Calculated properties

Formula, System, Method, Remark, Arrhenius desorption activation energy of the intact molecule at 250 °C [eV], log10 of the first-order rate constant for molecular desorption in s⁻¹ at 150 °C, log10 of the first-order rate constant for molecular desorption in s⁻¹ at 250 °C, log10 of the first-order rate constant for molecular desorption in s⁻¹ at 350 °C
"methyl-terminated amorphous SiO2 with residual OH (2.8 Si-CH3 and 1.4 OH per nm²), a model of SiOCH", "tris(acetylacetonato)ruthenium adsorbed on a full inhibitor layer of acetic acid (bound by AcOH + OH* → C2H3O2* + H2O; 0.7 per nm²), 1.45 nm² surface unit cell", transition-state theory on optB88-vdW//r2SCAN+rVV10, not checked against measurements; crowded by its periodic images; one patch of a glass that a learned potential made; the slab may have a lower form; with estimated vibrations, 1.32, 3.6, 6.6, 8.6